Computed values

Formula & Symmetry & Theory & Result \\
\hline
ZnCa$_{2}$Ge & P2$_{1}$/m & r2SCAN & interband ε2 (0.5 eV) 7.8; interband ε2 (0.75 eV) 12; interband ε2 (1 eV) 21; interband ε2 (1.25 eV) 28; interband ε2 (1.5 eV) 30; interband ε2 (2 eV) 20 \\
Ca3AgZn3 & C2/m & r2SCAN & interband ε2 (3 eV) 3.5; interband ε2 (5 eV) 3.3 \\